Within ωB97M-V/SMD//B3LYP-D4 with 12 explicit outer waters, [WOF₂(OH)(H₂O)₂](aq) + e⁻ ⇌ [WF₂(OH)₃(H₂O)]⁻(aq) (remark: the method's mean absolute error on like measurements is 0.19 V) is found to have a standard redox potential (vs. SHE) of -1.06 V.

the reduction [Sn(C₆H₅O₇)(OH)₂(H₂O)]⁻ + 2 H⁺ + 2 e⁻ → [Sn(C₆H₅O₇)(H₂O)]⁻ + 2 H₂O in aqueous solution (ligand, in any protonation state: citrate) was studied in PBE0-D3(BJ)/SMD//B3LYP-D4 with 12 explicit outer waters (remark: the method's mean absolute error on like measurements is 0.19 V), where its standard redox potential (vs. SHE) equals 0.12 V.

Within PBE0-D3(BJ)/SMD//B3LYP-D4 with no outer waters, the aqueous half-reaction [TiOCl(H2O)4]⁺ + H⁺ + e⁻ ⇌ [TiCl(OH)(H2O)4]⁺ (remark: the same calculation in ωB97M-V/SMD missed its lab check; the method's mean absolute error on like measurements is 0.38 V) is found to have a standard redox potential (vs. SHE) of 0.20 V.

the aqueous half-reaction [TiF(OH)4(H2O)]⁻ + e⁻ ⇌ [TiF(OH)4]²⁻ + H2O was studied in ωB97M-V/SMD//B3LYP-D4 with 12 explicit outer waters (remark: the method's mean absolute error on like measurements is 0.19 V), where its standard redox potential (vs. SHE) equals -0.97 V.

Within r2SCAN-D4/SMD//B3LYP-D4 with 12 explicit outer waters, the [Cu(C₄H₂O₄)(H₂O)₃]/[Cu(C₄H₂O₄)(H₂O)₃]⁻ redox pair in water (ligand, in any protonation state: maleate) (remark: the method's mean absolute error on like measurements is 0.30 V) is found to have a standard redox potential (vs. SHE) of -0.12 V.

the reduction [GeCl₃(OH)₂]⁻ + 2 H⁺ + 2 e⁻ → [GeCl₃]⁻ + 2 H₂O in aqueous solution was studied in LC-ωPBE-D3(BJ)/SMD//B3LYP-D4 with no outer waters (remark: the same calculation in ωB97M-V/SMD missed its lab check; the method's mean absolute error on like measurements is 0.44 V), where its standard redox potential (vs. SHE) equals 0.01 V.

the one-electron reduction of aqueous [Cu(C₄H₄O₄)(H₂O)₅] to [Cu(C₄H₄O₄)(H₂O)]⁻ and 4 H₂O (ligand, in any protonation state: succinate) was studied in LC-ωPBE-D3(BJ)/SMD//B3LYP-D4 with no outer waters and a literature proton hydration energy (remark: the same calculation in ωB97M-V/SMD missed its lab check; the method's mean absolute error on like measurements is 0.44 V), where its standard redox potential (vs. SHE) equals 0.54 V.

the reduction [GeCl₂(OH)₃]⁻ + 2 H⁺ + 2 e⁻ → [GeCl₂(OH)]⁻ + 2 H₂O in aqueous solution was studied in PBE0-D3(BJ)/SMD//B3LYP-D4 with no outer waters (remark: the same calculation in ωB97M-V/SMD missed its lab check; the method's mean absolute error on like measurements is 0.38 V), where its standard redox potential (vs. SHE) equals 0.00 V.